Computed values

When W₂Se₃Te in P3m1, #156 (-1.5% isotropic strain within the (0001) plane) is calculated with evGW0@r²SCAN, the calculated band gap E_g is 1.4 eV.
We ran DFT-HSE06 on LaPtGa3 in I4mm (remark: without LO-TO splitting) and found that its highest optical phonon frequency at Γ is 220 1/cm.
When ScZrRuCu in Imm2 is calculated with DFT-PBEsol, the volume is 17 A^3/atom.
When Ta₂Ni₄Al₃Ga₃ in I4/mmm, #139 is calculated with r²SCAN+rVV10, the volume is 13 A^3/atom.
We ran rMS-RPBEl on PdNi2Zn in P4/mmm (remark: doubtful) and found that its average electron speed at the Fermi level is 3.670 10⁵ m/s.
We ran GW (G0W0@r²SCAN) on InGaAlP₃ in C222₁, #20 (same cell size and shape as InGaAlAs₃) and found that its calculated E_g^dir is 1.833 eV.
We ran HSE06+D3(BJ) on Sn₂GeS₃Se₃ in P3m1, #156 and found that its K_0 is 43 GPa.
We ran DFT-r2SCAN on BaCaNi in P2₁/m, #11 ([100] axis strained uniaxially by -1%) and found that its energy difference ΔE with respect to the unstrained lattice is 0.136 meV atom⁻¹ and its σ (uniaxial, tension positive) is -0.121 GPa.
We ran mBJ on K₃Ta₂BiO₉ in P-3m1, #164 (+2.25% isotropic strain within the (0001) plane) and found that its calculated band gap E_g is 2.2 eV.
When NOCl in P2₁/c, #14 (under an applied pressure of 6 GPa) is calculated with PET-MAD-S 1.6+D3(BJ) (machine-learned potential), the frequency of the lowest Γ-point optical mode (negative values denote imaginary frequencies) is 78.98 1/cm.
We ran DFT-PBEsol on wurtzite BP in P63mc (-1.6% uniaxial strain along [0001]) and found that its energy difference ΔE with respect to the unstrained lattice is 4.479 meV atom⁻¹ and its σ (uniaxial, tension positive) is -7.724 GPa.
We ran DFT-PBEsol on TiCu₂Co₂ in I4/mmm, #139 (remark: without LO-TO splitting) and found that its highest optical phonon frequency at Γ is 267 1/cm.